Simulation summary

Within HSE06, a (110) slab of half-Heusler HfPtPb (6.8 Å thick film) is found to have a calculated band gap E$_{g}$ of 0.00 eV. A (11-20) slab of LaScNi$_{2}$Si$_{2}$ in No. 164 (4.1 Å thick film) was studied in HSE06, where its calculated band gap E$_{g}$ equals 0.00 eV. Within LDA, Nb2Cu in I4/mcm is found to have a calculated band gap E$_{g}$ of 0.00 eV. Within HSE06+D3, TeSe$_{2}$ in No. 12 (remark: doubtful: it relaxed to a cell whose proportions differ from the given one's by over 8%) is found to have a calculated band gap E$_{g}$ of 1.07 eV. Within WC, YFeCrSi$_{2}$ in No. 119 is found to have a calculated band gap E$_{g}$ of 0.00 eV. A (001) slab of CaLaSe$_{2}$ in No. 141 (17.8 Å thick film) was studied in LDA, where its calculated band gap E$_{g}$ equals 0.00 eV. A (100) slab of Zr$_{2}$ZnN in No. 63 (8.1 Å thick film) was studied in r2SCAN+SOC, where its calculated band gap E$_{g}$ equals 0.00 eV. Within OFR2, Ru$_{2}$Al$_{3}$ in No. 139 is found to have a calculated band gap E$_{g}$ of 0.00 eV. Within rVV10, a sheet of Hf2Zr3Se10 in C2/m (1 layer) is found to have a calculated band gap E$_{g}$ of 0.52 eV. Within r2SCAN+rVV10, Ba$_{3}$CrN$_{3}$ in No. 176 is found to have a calculated band gap E$_{g}$ of 0.00 eV. A (001) slab of SrH$_{4}$N$_{2}$ in No. 141 (5.5 Å thick film) was studied in optPBE-vdW, where its calculated band gap E$_{g}$ equals 1.84 eV. A (110) slab of TiMnRhGe in No. 216 (8.4 Å thick film) was studied in PBEsol, where its calculated band gap E$_{g}$ equals 0.00 eV.